DFT results

monoclinic RbLaHfZrO6 [Cm, #8], +3% shear strain between [010] and [001]; DFT-PBE (remark: doubtful); electron band mass 0.79 m_0
rhombohedral Mg2CaHgO4 [R3m, #160], at 5 GPa; r²SCAN+D3(BJ); electron band mass 0.45 m_0
monoclinic VNbO5 [Pm, #6]; DFT-r2SCAN (remark: doubtful); electron band mass 1.13 m_0
GeC7 [P-43m]; GFN1-xTB (tight binding); electron band mass 0.57 m_0
monoclinic InGaAlP3 [Cm, #8], -0.75% biaxial strain in the (100) plane; DFT-r2SCAN; electron band mass 0.36 m_0
HfWO5 [Pmc21]; revTPSS; electron band mass 1.79 m_0
orthorhombic TiF2Br2 [Cmmm, #65]; PBE+D3(BJ) (remark: doubtful); electron band mass 1.49 m_0
zinc-blende cadmium sulfide [F-43m, #216]; DFT-PBEsol; electron band mass 0.11 m_0; vs lab value: CdS (phase not stated): electron mass = 0.21 m_e (averaged effective mass)